Simulation summary

| Formula | Space group | System | Functional | Remark | Result |
|---|---|---|---|---|---|
| Cu₄Au₄Ge (001) | I4/mmm | 7.5 Å film | HSE06 | doubtful: it includes the strain energy of another functional's geometry | surface energy per unit area 1.00 J/m2 |
| In3Se2S2 | C2/m | (001) surface, 6.6 Å film | r2SCAN | - | mean NN distance 2.640 Å; z_max − z_min of the slab's atomic positions 5.083 Å; separation of the closest pair of atoms 2.616 Å |
| CuPd6AuSn4 | P-3m1 | (10-10) surface, 7.8 Å film | rev-vdW-DF2 | - | work function Φ 4.60 eV |
| AlGa₂As₃ | Cc | neutral vacant As site (site 2 of 3), 48-atom cell, from the pure elements | r2SCAN+D3(BJ)-ATM | doubtful | formation energy 3.79 eV |
| Ni₂La₂O₅ | C2/c | - | PBEsol+DMFT | doubtful: the cells may be in different spin or electronic states, so their differences needn't come from the stated change | largest local d moment surviving at long times in the paramagnet 1.799 μB; maximum instantaneous local moment of a d shell 1.863 μB |
| ZrTiSe4 | P2/m | - | HSE12s | - | average DOS within approximately ±0.4 eV of the Fermi level 0.041 states/eV per atom |
| Cu₇PdPt₄ | P-3m1 | - | r2SCAN-L | doubtful: it includes the strain energy of another functional's geometry | heat of formation -0.11 eV atom⁻¹ |
| PdNi2B | Cmcm | (010) surface, 8.3 Å film | r2SCAN+rVV10 | - | work function Φ 4.83 eV |